{"formula": "Ge2TeS", "sg": "Pmc2_1", "xc": "G₀W₀@r2SCAN (with r2SCAN's spin-orbit coupling added)", "calculated smallest direct gap from G0W0 with spin-orbit coupling [eV]": 1.13, "calculated ΔEg (direct minus fundamental, SOC-corrected G0W0) [eV]": 0.00}
{"formula": "Na3SbTeSe3", "sg": "R3m", "xc": "G₀W₀@r2SCAN (with r2SCAN's spin-orbit coupling added)", "calculated smallest direct gap from G0W0 with spin-orbit coupling [eV]": 1.94, "calculated ΔEg (direct minus fundamental, SOC-corrected G0W0) [eV]": 0.00}
{"formula": "Ge5Si3O16", "sg": "C2", "xc": "G₀W₀@r2SCAN (with r2SCAN's spin-orbit coupling added)", "calculated smallest direct gap from G0W0 with spin-orbit coupling [eV]": 7.70, "calculated ΔEg (direct minus fundamental, SOC-corrected G0W0) [eV]": 0.00}
{"formula": "Al2MgSbAsSe4", "sg": "R-3m", "xc": "G₀W₀@r2SCAN (with r2SCAN's spin-orbit coupling added)", "calculated smallest direct gap from G0W0 with spin-orbit coupling [eV]": 0.94, "calculated ΔEg (direct minus fundamental, SOC-corrected G0W0) [eV]": 0.48}